bare, unpassivated amorphous InGaZnO4, N atom (in C6H15InN; bonded to 3 C and In) of reacted (3-dimethylaminopropyl)dimethylindium (split into C6H15InN (on O) and CH3 (on In)), surface coverage 0.86 nm⁻² by r²SCAN on r²SCAN+rVV10 geometries (remark: one small patch, and a learned potential made the glass; other products may be lower) -> Bader charge of N (ground state) -1.17 e, Bader charge of N (with the core hole, counting its charge) -1.16 e, adsorbate's gain of Bader electrons with the core hole (which overstates the charge transfer) 0.10